Simulation summary

Task: estimate the DFT-r2SCAN result for the (11-20) surface of ordered InAs<sub>0.5</sub>Sb<sub>0.5</sub> (P3m1, No. 156) (film 8.9 angstroms in thickness).
Answer: surface energy 0.39 J/m2

Q: What does DFT-PBE give for a neutral Co<sub>Sn</sub> center (6-fold site) in shandite Co<sub>3</sub>Sn<sub>2</sub>S<sub>2</sub> (28-atom supercell) (remark: doubtful: the moment doesn't fit the electron count, so bands are partly filled on this k-mesh)?
A: The net spin moment of the cell is 4.428 μB and the largest spin moment on one atom is 2.152 μB.

Q: What does DFT-PBE give for a C<sub>N</sub> center in rock-salt TiN (1 out of 16)?
A: The density of states within about 0.4 eV of the Fermi level is 0.425 states/eV per atom.

Q: What does r2SCAN+rVV10 give for an In<sub>Sn</sub> center in ZrSnS<sub>4</sub> (P3m1, No. 156) (1 out of 4) (remark: doubtful: the moment doesn't fit the electron count, so bands are partly filled on this k-mesh)?
A: The net spin moment of the cell is 0.628 μB and the largest spin moment on one atom is 0.071 μB.

Task: estimate the DFT-PBE result for AlIn<sub>2</sub>P<sub>2</sub>As (Cm, No. 8).
Answer: formation energy -0.34 eV/atom

Q: What does DFT-PBEsol give for the (010) surface of In<sub>2</sub>GaSb<sub>3</sub> (Imm2, No. 44) (film 6.8 angstroms in thickness)?
A: The work function is 4.53 eV.

Task: estimate the PBE+D3(BJ) result for a chlorine-on-sulfur substitution (site 4 of 4) in Mo3ReS8 (Pmm2) (6.25% Cl substitution).
Answer: lattice constant a 3.129 Å, lattice constant b 12.11 Å, lattice constant c 5.441 Å, mean distance from the doped site to its 3 nearest neighbours 2.503 Å and change in volume per atom 0.181 %

Task: estimate the DFT-PBEsol result for BaSrZrTiO<sub>6</sub> (Pmm2, No. 25).
Answer: highest zone-centre vibration of the computed cell 776.9 cm⁻¹